[RPBE ΔSCF on r2SCAN+rVV10 geometries] bare NiAl(110), surface Al atom (bonded to 6 Ni and 2 Al, and to O of the adsorbate; 0.2 Å above the adsorbate-free surface's top heavy atom) beside intact adsorbed iPrOH, coverage 1.08 per nm² (remark: its lab check passed, but had no case like this; its calibration, in a metal, may not carry over): E_B(Al 2p3/2) (E_F = 0, calibrated to one experimental line) = 72.89 eV
[PBEsol ΔSCF on r2SCAN+rVV10 geometries] amorphous Al₂O₃ with a surface OH density of 7.2 nm⁻², surface Al atom (bonded to 5 O, and to F of the adsorbate; 3.5 Å below the adsorbate-free surface's top heavy atom) beside reacted XeF2 (split into Xe (with no bond to the surface) and 2 × F (on Al)), adsorbed at an areal density of 0.90/nm² (remark: its lab check passed, but had no case like this; one small patch, and a learned potential made the glass; the surface is metastable, as it has a lower form; its calibration, in a metal, may not carry over; other products may be lower): Al 2p3/2 binding energy (referenced to the vacuum level of the adsorbate-free surface, calibrated to one measured line) = 78.85 eV